[RPBE//rev-vdW-DF2] overlayer of C2H5 on Al-terminated NiAl(100), 1.0 nm² cell (remark: not checked against measurements): average formation energy per adsorbate with respect to CH4 and H2 gases, 8.0 adsorbates/nm² = 1.82 eV, average formation energy per adsorbate with respect to CH4 and H2 gases, 9.0 adsorbates/nm² = 2.05 eV
[optB88-vdW//rev-vdW-DF2] θ-CuAl2(101) (Al/Cu termination) with a CH adlayer, 1.41 nm² cell (remark: not checked against measurements; the surface itself rearranges; may be far too high, as forms that rebuild the surface were set aside): average formation energy per adsorbate with respect to CH4 and H2 gases, 8.5 adsorbates/nm² = 1.51 eV, average formation energy per adsorbate with respect to CH4 and H2 gases, 9.2 adsorbates/nm² = 1.53 eV
[r2SCAN+rVV10//rev-vdW-DF2] an adlayer of CHC on Al-terminated D023-ZrAl3(110), 1.47 nm² cell (remark: not checked against measurements; the surface itself rearranges): average formation energy per adsorbate with respect to CH4 and H2 gases, 5.4 adsorbates/nm² = 3.31 eV, average formation energy per adsorbate with respect to CH4 and H2 gases, 6.8 adsorbates/nm² = 3.40 eV, average formation energy per adsorbate with respect to CH4 and H2 gases, 8.2 adsorbates/nm² = 3.55 eV, average formation energy per adsorbate with respect to CH4 and H2 gases, 11.6 adsorbates/nm² = 3.76 eV
[rev-vdW-DF2] adlayer of IrCp on Ir(100), 1.86 nm² cell (remark: not checked against measurements; a forced packing, past saturation): integral formation energy per adsorbate at 5.4 nm⁻², Ir(s)/CH4(g)/H2(g) references = 5.81 eV
[rev-vdW-DF2] layer of F adatoms on the (100) surface of Rh, 1.16 nm² cell: average formation energy per adsorbate at a coverage of 17.2 nm⁻², relative to gas-phase F2 = -2.15 eV, average formation energy per adsorbate at a coverage of 18.1 nm⁻², relative to gas-phase F2 = -2.02 eV
[rev-vdW-DF2] an adlayer of CH3C on Al/Cu-terminated η2-CuAl(001) (axes b < c < a), 1.23 nm² cell (remark: not checked against measurements; the surface itself rearranges): average formation energy per adsorbate with respect to CH4 and H2 gases, 4.9 adsorbates/nm² = 2.21 eV, average formation energy per adsorbate with respect to CH4 and H2 gases, 5.7 adsorbates/nm² = 2.29 eV, average formation energy per adsorbate with respect to CH4 and H2 gases, 8.1 adsorbates/nm² = 2.49 eV, average formation energy per adsorbate with respect to CH4 and H2 gases, 8.9 adsorbates/nm² = 2.65 eV